Calculated properties

Crystal, Case, Functional, Remark, QCC C_Q for In-115 [MHz]
amorphous InGaZnO4 of low density (5.24 g/cm³), "In atom (bonded to 5 O; 2.48 Å from the defect) at an O vacancy holding one H (charge -1; as H on metal; the missing O was bonded to 2 In and 1 Ga; nearest metals Ga at 1.8 Å, In at 2.2 Å, In at 2.5 Å, Ga at 3.2 Å and In at 3.5 Å)", LAK on r²SCAN geometries, "such values missed their lab check, which had only other elements; a learned potential made the glass; metals trap two of the electrons, and in HSE06 such forms are almost never as stable as charge +1; includes a lasting rearrangement of the glass", 307